Simulation summary

At the r2SCAN meta-GGA level, cleavage on the (100) plane of cubic BeSe (beryllium selenide) (space group F-43m, cubic) (complementary Se- and Be-terminated surfaces, initial interplanar distance 1.29 Å at the cleavage plane) (remark: on a k-mesh that may miss the band edges) shows a calculated band gap at a rigid opening of 1.05 Å of 0.00 eV, a calculated band gap at a rigid opening of 1.4 Å of 0.00 eV, a calculated band gap at a rigid opening of 1.9 Å of 0.00 eV, a calculated band gap at a rigid opening of 2.6 Å of 0.00 eV and a calculated band gap at a rigid opening of 3.6 Å of 0.00 eV.